Simulation summary

Compound; Space group; System; Functional; Remark; Formation enthalpy [eV]
Pt₇Ag₅ intermetallic; Pmm2; neutral antisite Pt on the Ag sublattice (next to 5 Ag and 7 Pt), 36-atom host supercell, Pt-rich regime; OFR2; doubtful: it includes the strain energy of another functional's geometry; 0.18
Ag₂Cu intermetallic; P3̄m1; neutral antisite Ag on the Cu sublattice (12-fold site), 36-atom host supercell, Cu-rich regime; PET-OMAD-S (machine-learned potential); -; -0.20
zirconium tantalum molybdenum sulfide ZrTa₂MoS₈; Pmm2; neutral S vacancy (next to 1 Ta and 2 Zr), 24 atoms per supercell, pure elements as reference; DFT (PBEsol); doubtful: it includes the strain energy of another functional's geometry; 2.26
titanium palladium telluride TiPdTe₄; P3̄m1; neutral antisite Te on the Pd sublattice, 24 atoms per supercell, pure elements as reference; hybrid DFT (HSE06); doubtful: it includes the strain energy of another functional's geometry; 2.25
cadmium zinc oxide CdZn₅O₆; C222; neutral Zn vacancy (site 2 of 3), 24 atoms per supercell, pure elements as reference; DFT (r2SCAN); -; 5.92
ordered PbS₀.₇₅Se₀.₂₅; Fmm2; neutral Se vacancy, 32 atoms per supercell, pure elements as reference; DFT (r2SCAN); -; 2.42
La₄SnSbSe₂; P2/m; neutral Sb vacancy, 32 atoms per supercell, pure elements as reference; r²SCAN+D3(BJ); doubtful: it includes the strain energy of another functional's geometry; 4.05
La7Ir3; P63mc; neutral La vacancy (site 3 of 3), 40-atom cell, La-rich; hybrid DFT (HSE06); doubtful: it includes the strain energy of another functional's geometry; 1.87